Computed values

the reaction Al(acac)(CH3)* → Al(CH3)* + acac* on Al/Ru-terminated RuAl(110), acac: acetylacetonate by harmonic transition-state theory on optB88-vdW//rev-vdW-DF2 (remark: the same calculation in rev-vdW-DF2 missed its lab check on barriers; DFT didn't follow the whole path) => log10 of the rate constant of the forward reaction in s⁻¹ at 200 °C 6.2, log10 of the rate constant of the forward reaction in s⁻¹ at 300 °C 7.6, log10 of the rate constant of the forward reaction in s⁻¹ at 400 °C 8.6, lg(k_rev/s⁻¹) at 300 °C, site-normalised, unit coverages 11.8